DFT-PBE run on Sn3SiC4 (No. 215) finished: highest zone-centre vibration of the computed cell = 672.7 cm⁻¹, energy of mixing from SiC and SnC in the F-43m structure = 65.94 meV/atom
DFT-PBE run on HfZrTi2O8 (No. 82) finished: highest zone-centre vibration of the computed cell = 751.5 cm⁻¹
DFT-PBEsol run on PbZrO3 (No. 99) finished: highest zone-centre vibration of the computed cell = 801.2 cm⁻¹
rigid-ion Morse (force field) run on Ca2ZrTiO6 (No. 225) finished: highest zone-centre vibration of the computed cell = 994.8 cm⁻¹